DFT results

At the rev-vdW-DF2//r2SCAN+rVV10 level, pentakis(dimethylamido)tantalum adsorbed on a-Al₂O₃ slab with 7.2 surface OH per nm² (simulation cell cross-section 1.11 nm²) (remark: not checked against measurements; crowded by its periodic images; includes a rearrangement of the surface; one patch of a glass that a learned potential made; the slab has a lower form) shows a molecular ΔE_ads (negative for binding) of -1.31 eV.
At the optB88-vdW//r2SCAN+rVV10 level, (2,4-dimethylpentadienyl)(ethylcyclopentadienyl)ruthenium adsorbed on bare Mo(110) surface (simulation cell cross-section 1.12 nm²) (remark: not checked against measurements; crowded by its periodic images; the adsorbed molecule has a nearly broken bond) shows a molecular ΔE_ads (negative for binding) of -3.43 eV.
At the r2SCAN+rVV10 level, HfCl4 adsorbed on a full inhibitor layer of butyl(dimethylamino)dimethylsilane (bound by SiMe2(nBu)(NMe2) → SiC8H20N* + ½ H2; 1.3 per nm²) on bare Cu(111) (1.48 nm² cell) (remark: not checked against measurements; it binds more strongly between the inhibitors) shows a molecular ΔE_ads (negative for binding) of -0.56 eV.
According to HSE06-D3(BJ)//r2SCAN+rVV10, tricarbonyl(trimethylenemethane)ruthenium adsorbed on a full inhibitor layer of butanethiol (bound by BuSH + OH* → C4H9S* + H2O; 3.3 per nm²) on a-HfO₂ slab with 6.7 surface OH per nm² (simulation cell cross-section 1.19 nm²) (remark: not checked against measurements; one patch of a glass that a learned potential made) has a molecular ΔE_ads (negative for binding) of -0.70 eV.
According to HSE06-D3(BJ)//r2SCAN+rVV10, tricarbonyl(trimethylenemethane)ruthenium adsorbed on a full inhibitor layer of benzotriazole (bound by benzotriazole + OH* → C6H4N3* + H2O; 2.1 per nm²) on a-SiO₂ slab with 4.1 surface OH per nm² (simulation cell cross-section 1.45 nm²) (remark: not checked against measurements; one patch of a glass that a learned potential made; the slab has a lower form) has a molecular ΔE_ads (negative for binding) of -0.84 eV.
At the r2SCAN+rVV10 level, H2 adsorbed on Cu2O(100) with 5.6 bridging OH per nm² (a model of copper's native oxide), carrying the product of O-H* + MoCl5 → O-MoCl4* + HCl (simulation cell cross-section 1.43 nm²) (remark: not checked against measurements) shows a molecular ΔE_ads (negative for binding) of -0.13 eV.
At the rev-vdW-DF2//r2SCAN+rVV10 level, 1,2-ethanedithiol adsorbed on bare Ru(0001) surface (simulation cell cross-section 1.01 nm²) (remark: this method missed its lab check on desorption) shows a molecular ΔE_ads (negative for binding) of -2.58 eV.
According to r2SCAN+rVV10, RuO4 adsorbed on a full inhibitor layer of CF3COOH (bound by CF3COOH → C2O2F3* + ½ H2; 5.6 per nm²), less one molecule per cell, on bare TiN(100) surface (simulation cell cross-section 1.78 nm²) (remark: not checked against measurements) has a molecular ΔE_ads (negative for binding) of -4.30 eV.
According to optB88-vdW//r2SCAN+rVV10, tetrakis(dimethylamido)hafnium adsorbed on a full inhibitor layer of isopropanol (bound by iPrOH → C3H7O* + ½ H2; 4.0 per nm²) on bare W(110) (1.48 nm² cell) (remark: not checked against measurements) has a molecular ΔE_ads (negative for binding) of -0.89 eV.
According to HSE06-D3(BJ)//r2SCAN+rVV10, Mo(CO)6 adsorbed on a full inhibitor layer of methanesulfonic acid (bound by MeSO3H + NH2* → CH3SO3* + NH3; 3.4 per nm²) on NH₂/NH-terminated amorphous Si₃N₄ (4.3 NH₂/nm², 4.3 NH/nm²) (simulation cell cross-section 1.16 nm²) (remark: not checked against measurements; one patch of a glass that a learned potential made; the slab has a lower form) has a molecular ΔE_ads (negative for binding) of -0.71 eV.
According to r2SCAN+rVV10, MoCl5 adsorbed on a full inhibitor layer of acetic acid (bound by AcOH + OH* → C2H3O2* + H2O; 4.1 per nm²) on amorphous TiO2 with 4.1 OH per nm² (1.46 nm² cell) (remark: not checked against measurements; one patch of a glass that a learned potential made) has a molecular ΔE_ads (negative for binding) of -1.09 eV.
According to r2SCAN+rVV10, tetrakis(dimethylamido)hafnium adsorbed on a full inhibitor layer of acetic acid (bound by AcOH + OH* → C2H3O2* + H2O; 4.5 per nm²), less one molecule per cell, on m-ZrO₂(1̄11) hydroxylated with 4.5 bridging OH nm⁻² (simulation cell cross-section 1.33 nm²) (remark: not checked against measurements) has a molecular ΔE_ads (negative for binding) of -1.09 eV.